| formula | symmetry | system | functional | remark | a_iso(²⁷Al) [MHz] | b(²⁷Al) = (A∥ − A_iso)/2 [MHz] |
|---|---|---|---|---|---|---|
| α-Al2O3 | R-3c, no. 167 | pair made of the aluminum vacancy and a substitutional hafnium impurity at the aluminum site (VAl–HfAl), charge -3, spin 1/2, about C1 symmetry, nucleus: Al with 6 O at 1.81 to 2.03 Å, 3.57 Å from the atom with the most spin | PBEsol on HSE06 geometries | the isotropic part lacks core polarization | 45.8 | 1.04 |
| wurtzite AlN | P63mc | O on N's site next to Sc on Al's site, charge 0, spin 1/2, about C1 symmetry, nucleus: Al with 4 N at 1.87 to 1.91 Å, 3.0 Å from the atom with the most spin | r²SCAN on HSE06 geometries | the isotropic part lacks core polarization | -5.97 | 3.70 |